Computed values

With r²SCAN, we obtain for FeV4Ge3 (I4/mcm) a magnetic polarization J of 0.30 T and a spin polarization at the Fermi level of -25 %.

Calculations on Mn2CrAs4 (C2/m) with r²SCAN yield a magnetic polarization J of 0.78 T and a spin polarization at the Fermi level of 49 %.

Calculations on MnHgF6 (R-3) with r2SCAN+U yield a magnetic polarization J of 0.33 T.

With r²SCAN, we obtain for YVRu2 (P4/mmm) a magnetic polarization J of 0.043 T and a spin polarization at the Fermi level of 48 %.

Calculations on Sc2Y (Cm) with r²SCAN yield a magnetic polarization J of 0.28 T and a spin polarization at the Fermi level of -9 %.

Calculations on Ti8CN3 (C2/m) with r²SCAN yield a magnetic polarization J of 0.18 T and a spin polarization at the Fermi level of 0.0 %.

With r²SCAN, we obtain for InTaTi6 (R-3m) a magnetic polarization J of 0.45 T and a spin polarization at the Fermi level of 19 %.

With r2SCAN+rVV10, we obtain for Pu3PaK4S8 (R-3m) a magnetic polarization J of 0.46 T and a spin polarization at the Fermi level of 100 %.

With r²SCAN, we obtain for Eu2S3O12 (R-3c) a magnetic polarization J of 0.45 T.

Calculations on NiMn2Cr (P4/mmm) with r²SCAN yield a magnetic polarization J of 1.20 T and a spin polarization at the Fermi level of -11 %.

Calculations on Co15Cr2Y2 (R-3m) with r²SCAN yield a magnetic polarization J of 1.12 T and a spin polarization at the Fermi level of -49 %.

Calculations on RuCdRbBr6 (C2) with r2SCAN+rVV10 yield a magnetic polarization J of 0.040 T.

With r²SCAN, we obtain for Fe5Co3 (R-3m) a magnetic polarization J of 2.44 T and a spin polarization at the Fermi level of 12 %.

Calculations on VTl2NaBr6 (R-3) with r2SCAN+U+rVV10 yield a magnetic polarization J of 0.079 T.

Calculations on UCuKS3 (Cmcm) with r²SCAN yield a magnetic polarization J of 0.16 T.

Calculations on TiMnRu2 (P4/mmm) with r²SCAN yield a magnetic polarization J of 0.69 T and a spin polarization at the Fermi level of 58 %.